crystal & symmetry & case & method & result & measured \\
\hline
tetragonal ThSc$_{4}$Mg$_{3}$ & P4/mmm, no. 123 & - & DFT-r2SCAN & maximum ρλ over the transport axes 19.4 ×10⁻¹⁶ Ω m²; transport spin polarization 4 % & - \\
tetragonal SrZnIn$_{2}$Sn & I4mm, no. 107 & - & DFT-r2SCAN & calculated band-gap energy 0.0 eV & - \\
monoclinic Ag$_{3}$Co(NH$_{3}$)$_{2}$(CN)$_{6}$ & C2/c, no. 15 & - & r2SCAN+rVV10 & electron effective mass at 5° from the normal to the ab plane 1.6 m_0; electron effective mass m$_{e}$* along the b direction 2.2 m_0; effective mass m$_{n}$* for electrons 5° away from the a axis 10 m_0 & - \\
monoclinic AsP$_{3}$ & Cm, no. 8 & - & r2SCAN+rVV10 & bulk modulus B$_{0}$ 34 GPa & - \\
orthorhombic AcCm$_{3}$N$_{4}$ & Amm2, no. 38 & - & DFT-HSE06 & calculated band-gap energy 0.0 eV & - \\
monoclinic Tl$_{3}$Pb$_{2}$SbS$_{6}$ & C2/m, no. 12 & - & r2SCAN+rVV10 & DOS effective mass m$_{d}$* of the conduction band 0.46 m_0; conduction band effective density of states N$_{c}$ at 300 K 7.9e+18 cm⁻³; energy offset of the second conduction band from the first 2.13 eV; m$_{h}$ 0.59 m_0; m$_{dh}$* 1.8 m_0; VB effective density of states at 300 K 5.9e+19 cm⁻³ & - \\
tetragonal Sc$_{2}$Pd$_{6}$B & P4/mmm, no. 123 & - & DFT-r2SCAN & maximum ρλ over the transport axes 44.0 ×10⁻¹⁶ Ω m² & - \\
Y2Zr3Ni2 & C2/m & - & DFT-r2SCAN & mean Bader effective charge Q$_{B}$ of Y 1.29 e; mean Bader effective charge Q$_{B}$ of Zr 0.51 e; mean Bader effective charge Q$_{B}$ of Ni -2.05 e & - \\
tetragonal La$_{2}$MnPd$_{4}$As$_{3}$ & P$\bar{4}$m2, no. 115 & - & DFT-r2SCAN & maximum ρλ over the transport axes 36.1 ×10⁻¹⁶ Ω m² & - \\
monoclinic Pt$_{3}$AlSi$_{5}$ & C2/c, no. 15 & - & DFT-r2SCAN & volume per atom 16 Å^3/atom & - \\
monoclinic Ag$_{4}$Au$_{2}$Sn$_{3}$ & C2/m, no. 12 & - & DFT-r2SCAN & R at λ = 450 nm 65 %; R at λ = 550 nm 66 %; R at λ = 633 nm 67 %; R at λ = 650 nm 67 % & - \\
rhombohedral MnZr(BO$_{3}$)$_{2}$ & R$\bar{3}$, no. 148 & - & r2SCAN+U & magnetic moment 0.0 μ_B/atom & - \\
Rb2NaLiS2 & Ibam & - & r2SCAN+rVV10 & electron band mass 0.33 m_0 & - \\
monoclinic Y$_{4}$GaTe$_{2}$Se & P2/m, no. 10 & - & r2SCAN+rVV10 & interband contribution to ε$_{2}$ at 3 eV 6.2; interband contribution to ε$_{2}$ at 5 eV 8.6 & - \\
monoclinic LiBH$_{3}$ & C2/m, no. 12 & - & DFT-r2SCAN & minimum B–H interatomic distance 1.23 Å; minimum Li–H interatomic distance 2.00 Å & - \\
triclinic Tl$_{2}$SrCrCl$_{6}$ & P$\bar{1}$, no. 2 & - & r2SCAN+U+rVV10 & magnetic moment 0.4 μ_B/atom & - \\
trigonal KBiMo$_{2}$O$_{8}$ & P$\bar{3}$m1, no. 164 & - & DFT-r2SCAN & electron band mass 1.70 m_0 & - \\
orthorhombic C$_{4}$H$_{4}$N$_{2}$O$_{10}$V$_{4}$Zn & Cmcm, no. 63 & - & DFT-HSE06 & calculated smallest direct band-gap energy E$_{g}$,dir 1.67 eV & - \\
LuAu3 & Pmmn & - & DFT-r2SCAN & volume-normalised absorption cross-section of a small spherical particle in water over 400–700 nm 25 μm²/μm³; volume-normalised absorption cross-section of a small spherical particle in water over 700–1350 nm 5.0 μm²/μm³ & - \\
Ba4SnTe5 & I4 & - & r2SCAN+rVV10 & ∂E$_{g}$/∂p -76.5 meV/GPa; calculated hydrostatic deformation potential of the gap (dE_g/dlnV) 2.42 eV; calculated volume deformation potential of the minimum direct band gap 2.19 eV; bulk modulus B 31.7 GPa & - \\
monoclinic CH$_{3}$O$_{3}$PSn & P2$_{1}$/c, no. 14 & - & r2SCAN+rVV10 & hole effective mass at 5° from the c* axis 1.6 m_0; hole effective mass m$_{h}$* at 5° from [100] 9.3 m_0; effective hole mass parallel to b 14 m_0 & - \\
monoclinic BaEr$_{4}$Si$_{5}$O$_{17}$ & P2$_{1}$/m, no. 11 & - & DFT-r2SCAN & minimum Si–O interatomic distance 1.61 Å; minimum Er–O interatomic distance 2.18 Å; minimum Ba–O interatomic distance 2.68 Å & - \\
hexagonal Sr$_{6}$RhBi$_{2}$ & P$\bar{6}$2m, no. 189 & - & r2SCAN+rVV10 & plasma frequency 0.80 eV; v$_{F}$,rms 1.33 ×10⁵ m/s; ρλ 128 ×10⁻¹⁶ Ω m²; min. plasma freq. 0.51 eV; largest principal value of ω$_{p}$ 1.19 eV; ρ$_{0λ}$ along the best axis 72.2 ×10⁻¹⁶ Ω m² & - \\
LiTaO3 & C2/m & - & r2SCAN shifted to the HSE06 gap & refractive index (589 nm, 19° from c) 1.94; RI at 589 nm (along b) 2.00; refractive index at 589 nm for light polarized at 20° to a 2.03 & LiTaO3 (R3c): refractive index = 2.18 (single crystal, in the basal plane, ordinary index) \\
CaMo2O7 & P21 & - & DFT-r2SCAN & occupation n_4d per Mo atom 3.4; Mo 4d-band center vs. VBM (occupied states) -3.51 eV; occupation n_2p per O atom 4.8; O 2p-band center vs. VBM (occupied states) -1.89 eV & - \\
V3MnAl2 & P4mm & - & DFT-r2SCAN & V 3d partial density of states at the Fermi level per eV per V atom 0.59; Mn 3d partial density of states at the Fermi level per eV per Mn atom 0.13; Al 3p partial density of states at the Fermi level per eV per Al atom 0.091 & - \\
Sr3Pd7Sb2 & P2/m & 121Sb Mössbauer spectrum & DFT-r2SCAN & isomer shift at Sb nuclei (InSb standard) 1.92 mm/s; electric quadrupole interaction parameter eQV_zz for antimony 5.06 mm/s; electric field gradient V$_{zz}$ at Sb -11.5 ×10²¹ V/m²; EFG asymmetry parameter η at the Sb site 0.90 & - \\
orthorhombic AgAuF$_{4}$ & Immm, no. 71 & - & r2SCAN+rVV10 & heat of formation -1.2 eV per atom & - \\
cubic K$_{4}$PbU$_{3}$O$_{12}$ & Im$\bar{3}$m, no. 229 & - & DFT-r2SCAN & minimum U–O interatomic distance 1.93 Å; minimum Pb–O interatomic distance 2.43 Å; minimum K–O interatomic distance 3.08 Å & - \\
trigonal Ti$_{3}$TaAl$_{2}$ & P$\bar{3}$m1, no. 164 & - & DFT-r2SCAN & average imaginary part of the interband relative permittivity (800–2500 nm) 32 & - \\
Zn4BeS5 & I-4m2 & - & r2SCAN shifted to the HSE06 gap & refractive index for 589 nm light polarised normal to the c axis 2.35; refractive index along the c axis at 589 nm 2.36 & - \\
rhombohedral Tl$_{2}$NiRh$_{3}$F$_{12}$ & R$\bar{3}$m, no. 166 & - & r2SCAN+U & minimum Ni–F interatomic distance 1.99 Å; minimum Rh–F interatomic distance 1.99 Å; minimum Tl–F interatomic distance 2.87 Å & - \\